DFT results

## InSe (Pm-3m), on the lattice of InTe
SCAN results
near-Fermi-level density of states (DOS, window half-width ≈ 0.2 eV): 0.640 states/eV per atom
average Fermi velocity: 5.521 10⁵ m/s

## Ru$_{4}$Cu (Immm, No. 71)
SCAN+rVV10 results
near-Fermi-level density of states (DOS, window half-width ≈ 0.2 eV): 0.981 states/eV per atom

## Tl$_{2}$MnSnTe$_{4}$ (I$\bar{4}$2m, No. 121), +1% biaxial strain in the (001) plane
r²SCAN results
calculated bandgap: 0.93 eV

## Y4Al5Zn (Amm2), +0.5% uniaxial strain along [100]
PBEsol results
atomic volume: 21.6 Å³/atom

## Pb$_{2}$MgSe$_{3}$ (Immm, No. 71), +2% biaxial strain in the (001) plane
MACE-MPA-0 (machine-learned potential) results
atomic volume: 27.8 Å³/atom

## TaIrGe (P$\bar{4}$2m, No. 111)
PET-MAD-S 1.6 (machine-learned potential) results
shear sound speed (polycrystalline): 2.247 km s⁻¹
Debye temperature (elastic): 284.1 K

## scheelite strontium tungsten oxide (I4$_{1}$/a, No. 88), -3% uniaxial strain along [110]
PBEsol results
remark: doubtful
CBM effective mass: 3.15 m_0

## CaYSe$_{2}$ (P4/mmm, No. 123)
PET-OMat-S (machine-learned potential) results
atomic volume: 24.9 Å³/atom

## Au2Zn3Ga3 (R32)
PBEsol results
atomic volume: 15.7 Å³/atom

## Pb$_{2}$FeBiO$_{6}$ (Fm$\bar{3}$m, No. 225)
r²SCAN results
remark: doubtful
total magnetic moment per atom: 0.49 Bohr magnetons per atom

## MnCu2Zn (P4/mmm), -1.5% biaxial strain in the (001) plane, other dimensions held
BEEF-vdW results
near-Fermi-level density of states (DOS, window half-width ≈ 0.4 eV): 0.621 states/eV per atom
max. atomic spin moment m$_{s}$: 3.077 μB

## KScTe$_{2}$ (P6$_{3}$/mmc, No. 194)
r²SCAN results
bulk modulus B$_{0}$: 33 GPa

## NbW2CrN2 (P4mm)
PBEsol results
formation enthalpy: -0.58 eV per atom

## trigonal BaFeSeO6 (P312)
r²SCAN results
remark: doubtful
m$_{h}$* (harmonic average over directions): 3.061 m_0

## LuAl$_{2}$GaN$_{4}$ (Cmmm, No. 65)
PBEsol results
calculated minimum direct energy gap: 2.239 eV

## Cr$_{2}$SnC (R3m, No. 160)
rMS-RPBEl results
atomic volume: 13.3 Å³/atom

## La$_{4}$AsTe$_{7}$ (P$\bar{4}$m2, No. 115)
HISS results
calculated bandgap: 0.00 eV

## Ru$_{2}$CoNi$_{2}$Al$_{3}$ (R3m, No. 160)
r²SCAN results
min. optical phonon freq. at Γ (imag. as negative): 128.2 cm-1

## Bi$_{3}$Se$_{4}$ (R$\bar{3}$m, No. 166), at 0.5 GPa
r2SCAN+D3(BJ) results
unit-cell edge length a: 4.316 angstrom
lattice parameter c: 37.29 angstrom
mass density: 7.810 g/cm³
mean nearest-neighbor separation: 2.899 angstrom
d$_{min}$(Se–first shell): 2.848 angstrom
longest Se–neighbour distance in the first coordination sphere: 3.157 angstrom
measured: Bi3Se4 (R-3m) at ambient pressure: a = 4.29, c = 41.1 Å

## NaSn$_{2}$As$_{2}$ (R$\bar{3}$m, No. 166), -1.5% uniaxial strain along [1-100]
PBEsol results
avg. transverse strain ε$_{T}$: 0.474 %

## FeNi$_{3}$S$_{4}$ (P$\bar{4}$3m, No. 215)
r²SCAN results
remark: doubtful
total magnetic moment per atom: 0.03 Bohr magnetons per atom

## Pt$_{5}$Ni$_{4}$ (C2/m, No. 12)
PBEsol+DMFT results
calculated bandgap: 0.00 eV

## Pt$_{3}$Pd$_{2}$In (Fddd, No. 70), at 7.5 GPa
PBEsol results
near-Fermi-level density of states (DOS, window half-width ≈ 0.4 eV): 0.799 states/eV per atom

## C$_{10}$H$_{6}$P$_{4}$O$_{4}$ (Fmmm, No. 69)
optB88-vdW results
calculated bandgap: 0.31 eV